When the C54 TiSi2(001) / about 5 Å of melt-quenched TaN / C54 TiSi2(001) junction (the lowest in energy of 3 small samples, listed from the bottom up, close-packed rows parallel, with a the shortest axis and c the longest) is calculated with RPBE (remark: the same calculation in r2SCAN missed its lab check; a learned potential made the glass; the film is partly ordered; the film has reacted with the leads), the W<sub>sep</sub> (rigid) at the weakest rigid cut is 3.24 J m-2, the rigid work of separation (between the lower TiSi2 and the TaN) is 3.97 J/m² and the rigid work of separation (between the TaN and the upper TiSi2) is 3.21 J/m². We ran r²SCAN on the CsCl-type RuAl(110) / about 10 Å of melt-quenched TiN / CsCl-type RuAl(110) junction (ensemble mean of 3 small samples, stack listed upward from the bottom, close-packed rows parallel) (remark: this method missed its lab check; a learned potential made the glass) and found that its W<sub>sep</sub> (rigid) at the weakest rigid cut is 3.62 J m-2 and its relaxed work of separation at the weakest rigid cut is 2.44 J m-2.